formula  case  method  remark  standard Gibbs energy change at 25 °C [kJ/mol]
aqueous conversion of [Cu(NO3)(H2O)5]⁺ (octahedral, doublet, ligand bound by 1 O) to [Cu(NO3)(H2O)3]⁺ (square pyramidal, doublet, ligand bound by 2 O)  balanced by liquid water; ligand, in any protonation state: nitrate  PBE0-D3(BJ)/SMD//B3LYP-D4 with no outer waters  not checked against measurements  6.6
aqueous conversion of [In(C3H7NO2)(OH)(H2O)4]²⁺ (octahedral, singlet, ligand bound by 1 carboxyl O, protonated at amine N) to [In(C3H6NO2)(H2O)4]²⁺ (octahedral, singlet, ligand bound by 1 amine N and 1 carboxyl O)  balanced by liquid water; ligand, in any protonation state: β-alaninate  ωB97M-V/SMD//B3LYP-D4 with no outer waters  not checked against measurements  -3.8
the aqueous conversion of [Pb(NH3)(H2O)5]²⁺ (distorted pentagonal pyramidal, singlet) to [Pb(NH3)(H2O)4]²⁺ (square pyramidal, singlet)  balanced by liquid water  PBE0-D3(BJ)/SMD//B3LYP-D4 with no outer waters  not checked against measurements  -5.4
aqueous conversion of [Y(OH)3(H2O)4] (capped octahedral, singlet) to [Y(OH)3(H2O)3] (octahedral, singlet)  stoichiometry completed with H₂O(l)  PBE0-D3(BJ)/SMD//B3LYP-D4 with no outer waters  not checked against measurements  -19.6
aqueous conversion of [Ge(OH)3(H2O)2]⁺ (trigonal bipyramidal, singlet) to [Ge(OH)3(H2O)3]⁺ (octahedral, singlet)  stoichiometry completed with H₂O(l)  r2SCAN-D4/SMD//B3LYP-D4 with no outer waters  not checked against measurements  16.2
the aqueous conversion of [RuO3(OH)2]²⁻ (trigonal bipyramidal, triplet) to [RuO3(OH)2]²⁻ (trigonal bipyramidal, singlet)  -  ωB97M-V/SMD//B3LYP-D4 with no outer waters  not checked against measurements  58.6
the aqueous conversion of [CrCl2(OH)2(H2O)2]⁻ (octahedral, quartet) to [CrCl2(OH)2(H2O)]⁻ (square pyramidal, quartet)  balanced by liquid water  PBE0-D3(BJ)/SMD//B3LYP-D4 with no outer waters  not checked against measurements  15.7
aqueous conversion of [Ge(C6H4O2)2(H2O)2] (octahedral, singlet, ligand bound by 4 phenolic O) to [Ge(C6H4O2)(C6H5O2)(OH)(H2O)2] (octahedral, singlet, ligand bound by 3 phenolic O, protonated at phenolic O)  balanced by liquid water; ligand, in any protonation state: catecholate  ωB97M-V/SMD//B3LYP-D4 with no outer waters  not checked against measurements  16.6
the aqueous conversion of [In(HO2)3(H2O)3] (octahedral, singlet, ligand bound by 3 O, protonated at O ×3) to [In(HO2)3(H2O)4] (pentagonal bipyramidal, singlet, ligand bound by 3 O, protonated at O ×3)  balanced by liquid water; ligand, in any protonation state: peroxide  ωB97M-V/SMD//B3LYP-D4 with no outer waters  not checked against measurements  21.8
aqueous conversion of [Ce(NH2OH)(H2O)7]³⁺ (dodecahedral, doublet, ligand bound by 1 O on N, protonated at amine N) to [Ce(NH2OH)(H2O)6]³⁺ (capped trigonal prismatic, doublet, ligand bound by 1 O on N, protonated at amine N)  balanced by liquid water; ligand, in any protonation state: hydroxylamine  PBE0-D3(BJ)/SMD//B3LYP-D4 with no outer waters  not checked against measurements  -0.3
aqueous conversion of [Mg(H3SiO4)(H2O)5]⁺ (octahedral, singlet, ligand bound by 1 O, protonated at O ×3) to [Mg(H3SiO4)(H2O)4]⁺ (trigonal bipyramidal, singlet, ligand bound by 1 O, protonated at O ×3)  balanced by liquid water; ligand, in any protonation state: silicate  ωB97M-V/SMD//B3LYP-D4 with no outer waters  not checked against measurements  3.7
the aqueous conversion of [Co(SO4)(H2O)5] (octahedral, quartet, ligand bound by 1 sulfuryl O) to [Co(SO4)(H2O)4] (octahedral, quartet, ligand bound by 2 sulfuryl O)  balanced by liquid water; ligand, in any protonation state: sulfate  PBE0-D3(BJ)/SMD//B3LYP-D4 with no outer waters  not checked against measurements  9.9